First-principles data

[HSE06 on r²SCAN geometries] amorphous InGaZnO4, Zn atom (bonded to 4 O at 1.89 to 2.22 Å), defect-free, quenched sample 8 (remark: such values missed their lab check; a learned potential made the glass): ⁶⁷Zn quadrupole coupling C_Q (eQV_zz/h) = 38.0 MHz
[HSE06 on r²SCAN geometries] amorphous 1:3:2 indium-gallium-zinc oxide, Zn atom (bonded to 4 O; 3.77 Å from the defect) (the lower in coupling of 2 such) at an O vacancy holding two H (charge 0; as two H on metals; the missing O was bonded to 2 Ga and 1 Zn; nearest metals Ga at 1.7 Å, Zn at 2.0 Å, Ga at 2.0 Å, Ga at 3.1 Å and In at 3.4 Å) (remark: such values missed their lab check; a learned potential made the glass; the sign means little, as η is near 1): ⁶⁷Zn quadrupole coupling C_Q (eQV_zz/h) = 17.7 MHz